ωB97X-D3(BJ) predicts that the transition state of the gas-phase protolysis V(N(CH3)2)4 + HCOOH → V(N(CH3)2)3(HCOO) + HN(CH3)2 (doublet reaction channel) has a length of the V-N bond being cleaved of 1.95 Å, a MBO of the breaking V–N bond of 0.71, a length of the H-O bond being cleaved of 1.09 Å, a MBO of the breaking H–O bond of 0.75, a r(V–O) for the bond being formed of 2.94 Å and a Mayer bond index for the forming V-O bond of 0.14.